DFT results

A neutral Sb monovacancy (VSb) (9-fold site) in CaCu₆Sb₄ (space group P3, no. 143) (33-atom cell, from the pure elements) was studied in DFT (PBEsol), where its formation energy equals 1.40 eV.
A neutral Ga monovacancy (VGa) (site 5 of 5) in Ga₅AlNP₅ (space group Pm, no. 6) (24-atom cell, from the pure elements) was studied in HSE06 hybrid DFT (remark: doubtful: it includes the strain energy of another functional's geometry), where its formation energy equals 5.03 eV.
Within DFT (PBEsol), Al₃Sc₆InGa₂N₁₂ (space group P1̄, no. 2) (remark: doubtful) is found to have an electron effective mass of 0.44 electron masses.
A film with its surfaces parallel to the (110) planes of Pt₃Ag₇ (about 9 Å thick ({111} on the underlying cubic axes), with Hg for the outermost Ag) was studied in DFT (PBEsol), where its mean distance to the nearest neighbour equals 2.759 Å, its height between the outermost atoms equals 8.263 Å and its distance from a replaced site to the nearest atom of the rest of the film equals 2.693 Å.
The (100) face of In₄SbSe₃ (space group I4/mmm, no. 139) (5.9 Å film) was studied in r2SCAN meta-GGA (remark: doubtful), where its work function equals 4.41 eV.
BaZnAlSi₂ (space group I4̄m2, no. 119) was studied in r2SCAN+SOC, where its formation energy equals -0.29 eV per atom.
Within BLYP, a neutral Ti interstitial (Tiᵢ) in Ti₉VSi₆ (space group P312, no. 149) (32-atom cell, from the pure elements) (remark: doubtful: it includes the strain energy of another functional's geometry) is found to have a formation energy of 3.13 eV.
Within HSE06+D3(BJ), an atomically thin sheet of OsO₂Cl₂ (space group I4/mmm, no. 139) (2 layers) is found to have a work function of 7.32 eV.
A neutral S interstitial (Sᵢ) in CaLa₅S₈ (space group I4̄, no. 82) (28-atom cell, from the pure elements) was studied in optPBE-vdW (remark: doubtful: it includes the strain energy of another functional's geometry), where its formation energy equals 0.51 eV.
A neutral C monovacancy (v_C) in Nb₄V₂CN₅ (space group P3m1, no. 156) (48-atom cell) was studied in r2SCAN+D3(BJ)-ATM, where its density of states within about 0.4 eV of the Fermi level equals 0.338 states/eV per atom.
Within DFT (PBEsol), NaReF6 (space group Fm-3m) (remark: without LO-TO splitting) is found to have a highest zone-center phonon of 691 cm⁻¹.
Se substituting for Te (next to 2 Pb and 4 Sn) in PbSnSTe (space group P1) (1 in 8) was studied in SevenNet-0 (machine-learned potential), where its substitution energy equals -0.29 eV.